Simulation summary

LDA predicts that antipolar o-HfO<sub>2</sub> (Pbca) (in-plane cell vectors of the polar phase's (001) plane scaled by -2% biaxial strain, own orientation of lowest energy) (remark: not checked against measurements) has an energy above the polar Pca2_1 film of -49.6 meV per formula unit.
HSE06 on r2SCAN+rVV10 geometries gives Si-doped m-HfO<sub>2</sub> (P21/c), 6.25 cat% Si (on a (001) polar-phase template at -3% epitaxial strain, in its own energetically favored orientation, one Hf<sub>30</sub>Si<sub>2</sub>O<sub>64</sub> quasirandom configuration) (remark: not checked against measurements) an energy above the polar Pca2_1 film of -58.1 meV per formula unit.
HSE06 on r2SCAN+rVV10 geometries predicts that polar orthorhombic (Pca21) Hf0.5Zr0.5O2 with Y on 6.25% of the cation sites and compensating vacancies on 1.56% of the O sites (clamped to the polar phase's (111) plane at +2% biaxial strain, in its own lowest orientation, one quasi-random Hf15Zr15Y2O63 cell) (remark: not checked against measurements) has an energy above the polar Pca2_1 film of 0.0 meV per formula unit.
r²SCAN gives gadolinium-doped Hf<sub>0.5</sub>Zr<sub>0.5</sub>O<sub>2</sub> in the polar Pca2_1 phase, Gd on 6.25% of cation sites with compensating V_O on 1.56% of O sites (on a (111) polar-phase template at -3% epitaxial strain, in its own energetically favored orientation, one Hf<sub>15</sub>Zr<sub>15</sub>Gd<sub>2</sub>O<sub>63</sub> quasirandom configuration) (remark: not checked against measurements) an energy above the polar Pca2_1 film of -1.2 meV per formula unit.